compound; system; method; Hirshfeld atomic charge of Si [e]; least positive Hirshfeld charge on one methyl ligand [e]; Hirshfeld charge per methyl ligand (most positive value) [e]; Hirshfeld atomic charge of F [e]; spin population (Hirshfeld) of the silicon atom; lowest methyl ligand spin population (Hirshfeld)
gaseous SiMe3F⁺; doublet, cation of: fluorotrimethylsilane; ωB97X-D3(BJ); 0.61; 0.09; 0.35; -0.14; 0.17; 0.06